Mg4W2O9 [C2/c] | r2SCAN+U | shear modulus of elasticity: 77 GPa | Young's modulus (Y): 198 GPa
Ti3N [P6322] | r²SCAN | shear modulus of elasticity: 77 GPa | Young's modulus (Y): 201 GPa
Ta₆Nb₅Ir [No. 71] | r²SCAN | shear modulus of elasticity: 59 GPa | Young's modulus (Y): 161 GPa
TiTa₃N₄ [No. 221] | r²SCAN | shear modulus of elasticity: 144 GPa | Young's modulus (Y): 380 GPa
CrGa [R-3m] | r²SCAN | shear modulus of elasticity: 58 GPa | Young's modulus (Y): 141 GPa
antimony tetroxide (SbO₂) [No. 9] | r²SCAN | shear modulus of elasticity: 20 GPa | Young's modulus (Y): 49 GPa
La₁₅Ge₉O [No. 186] | r²SCAN | shear modulus of elasticity: 28.8 GPa | Young's modulus (Y): 73 GPa
MgTi₄Mn₂ [No. 139] | r²SCAN | shear modulus of elasticity: 31 GPa | Young's modulus (Y): 83 GPa
BiCrO₄ [No. 109] | r2SCAN+U | shear modulus of elasticity: 83 GPa | Young's modulus (Y): 216 GPa
TiTcO₄ [No. 1] | r2SCAN+U | shear modulus of elasticity: 95 GPa | Young's modulus (Y): 253 GPa
η-manganese(II) nitride | r²SCAN | shear modulus of elasticity: 93 GPa | Young's modulus (Y): 228 GPa
CsRbAg₂(NO₃)₂F₂ [No. 187] | r²SCAN | shear modulus of elasticity: 6 GPa | Young's modulus (Y): 18 GPa